Computed values

compound & method & remark & result \\
\hline
AuSr/amorphous ZrO2 stack & r²SCAN with HSE06 band edges & a learned potential made the glass; doubtful & p-type barrier height 4.34 eV \\
cubic PbS(100) with a cubic YP(100) overlayer & r²SCAN+rVV10 with HSE06 band edges & this method failed a lab check: a barrier's change between two metals on one substrate & p-type barrier height 0.125 eV \\
PtTa/amorphous HfSiO4 stack & r²SCAN with HSE06 band edges & a learned potential made the glass; doubtful & p-type barrier height 4.28 eV \\
CoV/amorphous HfSiO4 stack & r²SCAN with HSE06 band edges & a learned potential made the glass; doubtful & p-type barrier height 4.62 eV \\
Au3Pt/amorphous SiO2 stack & r²SCAN with HSE06 band edges & a learned potential made the glass; doubtful & p-type barrier height 4.29 eV \\
In/amorphous HfSiO4 stack & r²SCAN with HSE06 band edges & a learned potential made the glass; doubtful & p-type barrier height 4.54 eV \\
AuPt/amorphous ZrO2 stack & r²SCAN with HSE06 band edges & a learned potential made the glass; doubtful & p-type barrier height 2.93 eV \\
Sc3Au/amorphous Al2O3 stack & r²SCAN with HSE06 band edges & a learned potential made the glass; doubtful & p-type barrier height 4.91 eV \\
BaCu/amorphous SiO2 stack & r²SCAN with HSE06 band edges & a learned potential made the glass; doubtful & p-type barrier height 6.27 eV \\
NbTi/amorphous ZrO2 stack & r²SCAN with HSE06 band edges & a learned potential made the glass; doubtful & p-type barrier height 4.03 eV \\
Sr3Ir/amorphous HfO2 stack & r²SCAN with HSE06 band edges & a learned potential made the glass; doubtful & p-type barrier height 4.61 eV \\
amorphous P0.7La0.3O2.2/GaN interface & r²SCAN with hybrid band edges & a learned potential made the glass & valence-edge offset (barrier for holes) 1.33 eV \\
CaY/amorphous HfO2 stack & r²SCAN with HSE06 band edges & a learned potential made the glass; doubtful & p-type barrier height 4.59 eV \\
AuW on amorphous HfO2 & r²SCAN with HSE06 band edges & a learned potential made the glass; doubtful & p-type barrier height 3.38 eV \\
monolayer Bi2Se3 on Nb2CS2 & r²SCAN+rVV10 with HSE06 band edges & this method failed a lab check: a barrier's change between two contacts, against spectra & p-type barrier height 0.842 eV \\
PdBi2 contact to Bi2Se3 monolayer & r²SCAN+rVV10 with HSE06 band edges & this method failed a lab check: a barrier's change between two contacts, against spectra & p-type barrier height 1.77 eV \\
amorphous Si0.8Sc0.2O1.38N0.35/4H-SiC interface & r²SCAN with hybrid band edges & a learned potential made the glass & valence-edge offset (barrier for holes) 1.91 eV \\
AlW/amorphous HfO2 stack & r²SCAN with HSE06 band edges & a learned potential made the glass; doubtful & p-type barrier height 4.21 eV \\
Pt3Ta/amorphous ZrO2 stack & r²SCAN with HSE06 band edges & a learned potential made the glass; doubtful & p-type barrier height 3.33 eV \\
Os3Ti/amorphous ZrO2 stack & r²SCAN with HSE06 band edges & a learned potential made the glass; doubtful & p-type barrier height 3.66 eV \\
Au3Ti/amorphous Al2O3 stack & r²SCAN with HSE06 band edges & a learned potential made the glass; doubtful & p-type barrier height 4.01 eV \\
FeTi on amorphous Al2O3 & r²SCAN with HSE06 band edges & a learned potential made the glass; doubtful & p-type barrier height 4.83 eV \\
amorphous Ba0.5Ti0.5O0.91N0.39/4H-SiC interface & r²SCAN with hybrid band edges & a learned potential made the glass & valence-edge offset (barrier for holes) 0.747 eV \\
P63/mmc Co(0001) on Pnma BiF3(100) & r²SCAN+rVV10 with HSE06 band edges & this method failed a lab check: a barrier's change between two metals on one substrate & p-type barrier height 3.83 eV \\